formula, case, functional, remark, Σq_Bader over the original adsorbate atoms [e], vacuum level shift ΔE_vac due to adsorption [eV]
HBr adsorbate on a bare m-ZrO2(001) slab, "coverage 0.93 per nm², reacted: split into Br (on Zr) and H (on O), 1 Br-H bond opened", r2SCAN+rVV10, "the surface is metastable, as it has a lower form", -0.06, 0.30